First-principles data

With DD-PBE0 on HSE06 geometries, we obtain for a substitutional Cu dopant in diamond-cubic Ge (No. 227) (at the measured lattice, charge -1, spin 1, about C3v symmetry, nucleus: Cu with 4 Ge at 2.31 to 2.35 Å, part of the defect and with the most spin) (remark: transition-metal guests' couplings missed their lab check; the ground state is unsure; probably depends on the cell's size; sensitive to the k-mesh; much of the isotropic part may be the PAW potential's error; rough, as it's sensitive to the k-mesh; the orbital term is left out, and may be large) an isotropic ⁶³Cu hyperfine coupling a of -22.6 MHz. With DD-PBE0 on HSE06 geometries, we obtain for a defect pair of a Cu atom occupying a Zn lattice site and a N atom occupying an O lattice site in wurtzite ZnO (No. 186) (charge -1, spin 1/2, about C3v symmetry, nucleus: Cu with 1 N at 1.87 Å and 3 O at 2.04 Å, part of the defect and with the most spin) (remark: transition-metal guests' couplings missed their lab check; much of the isotropic part may be the PAW potential's error; the orbital term is left out, and may be large) an isotropic ⁶³Cu hyperfine coupling a of 14.6 MHz. Calculations on a defect pair of a substitutional Sn dopant and an interstitial Cu atom in diamond cubic Si (No. 227) (charge 0, spin 1/2, about C2v symmetry, nucleus: Cu with 9 Si at 2.44 to 2.79 Å and 1 Sn at 2.77 Å, part of the defect and with the most spin) with DD-PBE0 on HSE06 geometries (remark: transition-metal guests' couplings missed their lab check; probably depends on the cell's size) yield an isotropic ⁶³Cu hyperfine coupling a of 1354 MHz and an axial ⁶³Cu hyperfine coupling b (A∥ = a + 2b) of 0.14 MHz.